Calculated properties

V_O containing one H in amorphous In_2Ga_3Zn_1O_x, charge 0, H coordinated by 2 In (1.94 Å, 2.08 Å), nearest-neighbour O of H at 2.59 Å / r2SCAN (remark: a learned potential made the glass) / Bader charge of H -0.48 e
NbN [P-6m2], H trapped at a vacancy of Nb, H next to 2 Nb and 4 N / r2SCAN / Bader charge of H -0.34 e / Bader volume of H 4.6 Å³
O vacancy holding one H in amorphous Ga-Zn oxide (Ga:Zn = 1:2), charge 0, H coordinated by Ga at 1.62 Å and Zn at 1.97 Å, nearest-neighbour O of H at 2.76 Å / r2SCAN (remark: a learned potential made the glass) / Bader charge of H -0.45 e
Co [No. 194], decohesion at a (0001) layer of interstitial hydrogen atoms, H on the relaxed fracture surface, cleaved across a 1.98 Å interplanar gap, 19.12 H atoms/nm² in the plane (1 per primitive planar cell), neutral supercell / PBEsol / Bader charge of H -0.22 e / shortest H-Co distance 1.692 Å / height of H above the outermost host atom 0.92 Å / magnetic moment of H 0.02 μB
VSi2 [P6222], H migration by the interstitial mechanism, at the highest saddle for diffusion along [001], H next to 1 V and 3 Si / r2SCAN / Bader charge of H -0.77 e / Bader volume of H 4.2 Å³
H_i defect in amorphous In-Ga-Zn oxide, cation ratio In:Ga:Zn = 1:4:1, charge 0, H coordinated by Zn at 2.04 Å and Ga at 2.14 Å, nearest-neighbour O of H at 2.18 Å / r2SCAN (remark: a learned potential made the glass) / Bader charge of H -0.07 e
H_i defect in amorphous In-Ga-Zn oxide, cation ratio In:Ga:Zn = 1:1:2, charge 0, H coordinated by Zn at 1.67 Å and In at 2.19 Å, nearest-neighbour O of H at 2.17 Å / r2SCAN (remark: a learned potential made the glass) / Bader charge of H -0.20 e
one hydrogen atom at an oxygen vacancy site in amorphous InGaZnO<sub>4</sub> with a low density of 5.24 g/cm³, charge 0, H coordinated by 2 Ga (1.64 Å, 1.84 Å), nearest-neighbour O of H at 2.65 Å / r2SCAN (remark: a learned potential made the glass) / Bader charge of H -0.47 e
O vacancy holding one H in amorphous In-Ga oxide (In:Ga = 1:2), H sitting 1.58 Å from the Ga it is bonded to, first O neighbour of H at 2.69 Å, defect in the 0 charge state / r2SCAN (remark: a learned potential made the glass) / Bader charge of H -0.41 e
H interstitial in amorphous In-Zn-O (In:Zn = 1:1), charge state 0, H–Zn bonds 1.63 and 1.87 Å, H–In bond 2.42 Å, shortest H–O distance 2.20 Å / r2SCAN (remark: a learned potential made the glass) / Bader charge of H -0.28 e
HfN [Fm-3m], H migration by the interstitial mechanism, at the highest saddle for diffusion in three dimensions, H next to 2 Hf and 2 N / r2SCAN / Bader charge of H -0.48 e / Bader volume of H 3.6 Å³
VN [No. 187], H bound to the V vacancy, hydrogen with 1 N in its first coordination shell / r2SCAN / Bader charge of H 0.43 e / Bader volume of H 2.2 Å³